Calculated properties

When Ag2CdSnSe2Te2 [Fmm2] is calculated with PET-MAD-S 1.6 (machine-learned potential), the formation energy from the elements is -0.34 eV atom⁻¹.
When Ca3MgCdAl [I4/mmm] is calculated with HSE06, the atomic volume is 28.5 Å³ per atom.
We ran HSE12 on Rb4Li2BiSb [Amm2] (+3% uniaxial strain along [001]) and found that its lowest ω_opt(Γ) (< 0 if imaginary) is 42.41 1/cm.
When Rb2K2BeAsP [R3m, No. 160] is calculated with r2SCAN, the reciprocal of the direction-averaged inverse hole effective mass is 1.886 m₀, the highest zone-center phonon frequency of the computed cell is 836.8 1/cm and the enthalpy of mixing ΔH_mix from the R-3m end members Rb2K2BeAs2 and Rb2K2BeP2 is 0.396 meV atom⁻¹.
When TiCu2Al2 [I4/mmm] is calculated with HSE06, the atomic volume is 14.3 Å³ per atom.
When magnesium selenide [R3m, No. 160] (+2% uniaxial strain parallel to [1-100]) is calculated with SCAN+rVV10, the atomic volume is 26.1 Å³ per atom.
We ran PET-MAD-S 1.6 (machine-learned potential) on In4AsSb3 [Amm2, No. 38] (remark: metallic, and in good metals electrons carry most of the heat; the lattice part leaves out scattering by electrons, so may be too high) and found that its average κ_L at 300 K is 11.16 W m-1 K-1 and its isotopically pure lattice thermal conductivity κ_pure at 300 K, averaged over x, y and z is 11.20 W m-1 K-1.
We ran r2SCAN on Be3HgS4 [Cmmm, No. 65] and found that its lowest ω_opt(Γ) (< 0 if imaginary) is -353.4 1/cm.
When Fr2LuAgI6 [Fm-3m, No. 225] is calculated with r2SCAN, the formation energy from the elements is -1.54 eV atom⁻¹.
We ran LDA on Cu3AsTe4 [P-43m, No. 215] (under 0.5 GPa pressure) and found that its electronic DOS in a window of about ±0.2 eV centered on the Fermi energy is 0.490 states/eV per atom.
When CaSn5Te6 [C2/m, No. 12] is calculated with PET-OMat-S (machine-learned potential), the shear modulus (VRH average) is 20.53 GPa, the VRH Young's modulus is 52.71 GPa, the Poisson's ratio ν_H in the Hill approximation is 0.284, the polycrystalline longitudinal sound velocity is 3.410 km/s, the isotropic aggregate V_S is 1.874 km/s and the Debye temperature from elastic constants is 193.7 K.
When InGa3As2SbP [Pm] is calculated with PBEsol, the formation energy from the elements is -0.20 eV atom⁻¹.